Calculated properties

isolated slab with 6 metal-atom layers built from bulk ferroelectric Pca21 HfO2 in the (001) orientation, polar direction [001], H2O taken up on top and bottom (4 each per 26 Å² cell), faces identified by the polarization of the freshly cut slab by r2SCAN+rVV10 (remark: not checked against measurements; the film left that phase as it relaxed, and what it became depends on the search; some molecules are loosely bound and turn easily; sensitive to the arrangement of H) => vacuum level at the polarization's positive face minus that at its negative face -0.63 eV
a free-standing (011) film of 8 cation layers cut from polar orthorhombic (Pca21) Hf0.5Zr0.5O2, polar axis c, Hf and Zr in alternate planes, at -1.5% biaxial strain, with 1 × (OH⁻ added on the positive face and H⁺ added on the negative face) per 36 Å² cell by r2SCAN+rVV10 (remark: not checked against measurements; sensitive to the arrangement of H) => vacuum level at the polarization's positive face minus that at its negative face 0.92 eV